First-principles data

Ti4Bi2Sb5As in Amm2, -2.4% biaxial strain in the (010) plane; MS0; near-Fermi-level density of states (DOS, window half-width ≈ 0.4 eV): 0.411 states/eV per atom
HfTaPd₁₀ in C2/m; r2SCAN; near-Fermi-level density of states (DOS, window half-width ≈ 0.4 eV): 0.452 states/eV per atom
Ba₂EuCaMg₂ in I4/mmm; PBEsol (remark: not the ground state); near-Fermi-level density of states (DOS, window half-width ≈ 0.4 eV): 1.898 states/eV per atom; spin polarization near EF: 43.82 %; largest on-site spin moment: 7.035 μB
LaCuSi₃ in Fmm2; r2SCAN; near-Fermi-level density of states (DOS, window half-width ≈ 0.4 eV): 0.361 states/eV per atom